La3FeSnO8 (Cmcm, No. 63)
functional: PBE+U
magnetization M: 0.39 μ_B/atom

Ga5PSb4 (R3m), on the lattice of In5PSb4
functional: DFT-PBE
remark: doubtful
D(E) averaged from about 0.2 eV below to about 0.2 eV above E$_F$: 0.102 states/eV per atom

Ta$_2$W$_3$ (Fmmm, #69), +2.4% equibiaxial strain in (010), other strain components zero
functional: DFT-PBEsol
computed band gap: 0.00 eV

RuNi$_2$Cd (Fm$\bar{3}$m, #225)
functional: MS2
volume per atom: 13.3 Å³ per atom

Er4Ni13B4 (Cmmm)
functional: DFT-PBE
volume per atom: 13.2 Å³ per atom

cubic K$_3$ScF$_6$
functional: DFT-PBEsol
m$_e$*: 0.58 m₀

AsS (C2/c)
functional: r2SCAN+D3(BJ)
minimum distance from As to any other atom: 2.228 Å

CdI2-type iron(II) bromide (P$\bar{3}$m1, #164)
functional: rev-vdW-DF2
ΔE$_f$: -0.64 eV per atom
experimental value: formation enthalpy = -249.78 kJ/mol, or -0.86293 eV/atom